Computed values

| Compound | Space group | System | Functional | Result |
|---|---|---|---|---|
| ZnWN2 | P63/mmc | at 300 K | r2SCAN | median speed (heat carriers along the worst direction) 2.3 km/s; median lifetime (heat carriers along the worst direction) 8.0 ps |
| MnPS3 | P-31m | 300 K | r²SCAN+rVV10 | median speed (heat carriers along the best direction) 2.9 km/s; median lifetime (heat carriers along the best direction) 12 ps |
| GaCuAgF6 | C2/c | 300 K | r2SCAN | median speed (heat carriers along the best direction) 1.3 km/s; median lifetime (heat carriers along the best direction) 2.7 ps |
| CrTeS4 | P2/m | 600 K | r²SCAN+rVV10 | median speed (heat carriers along the best direction) 2.7 km/s; median lifetime (heat carriers along the best direction) 6.0 ps |